compound; space group; system; functional; result; experimental value
SnIn4CoSr; P4/mmm; nonmagnetic calculation; r2SCAN; volume per atom 23.7 Å³/atom; -
palladium(II) chloride (PdCl2); C2/m; -; optB86b-vdW; "theoretical density 4.27 g/cm^3; energy relative to competing phases 41 meV atom⁻¹"; PdCl2 (rhombic, Pnnm): density 4 g/cm³